| Crystal | Symmetry | System | Functional | Remark | Result |
|---|---|---|---|---|---|
| wurtzite GaN | P63mc | interstitial Al, charge +3 | GGA-PBEsol | - | nearest-neighbor Al–N distance (3 N atoms) 1.89 Å; Al–N bond-stretching force constant (3 nearest N neighbours) 8.5 eV/Å²; nearest-neighbor Al–Ga distance (3 Ga atoms) 2.42 Å; Al–Ga bond-stretching force constant (3 nearest Ga neighbours) 8.4 eV/Å²; interatomic distance r between Al and its 4th–6th closest N atoms 2.49 Å; bond-stretching force constant k between Al and its 4th through 6th closest N atoms -2.2 eV/Å² |
| β-Si3N4 | P63/m | Al on Si's site, charge -1 | GGA-PBEsol | its small supercell probably lowers the symmetry | nearest-neighbor Al–N distance (3 N atoms) 1.83 Å; Al–N bond-stretching force constant (3 nearest N neighbours) 12.7 eV/Å²; separation between aluminum and its 4th closest neighboring nitrogen atom 1.84 Å; bond-stretching force constant k between Al and its 4th closest N atom 12.2 eV/Å² |